DFT results

Crystal, Space group, Case, Theory, Result
ScTiAsSe₂, R3m, -, PBE+D3, volume 20.7 Å³/atom
ordered TlBr₀.₅Cl₀.₅, R-3m, -, "HSE06, on r2SCAN+rVV10's cells", HSE06 gap's slope with pressure -193.3 meV per GPa
ZrTi₅Be₂N₂, Amm2, -, r²SCAN, volume 13.1 Å³/atom
Cs₂KMnO₄, P2₁/m, species: H2O, r2SCAN+U, energy given off on taking up H2O 0.91 eV per molecule; mass that the first step takes up as H2O 12.8 %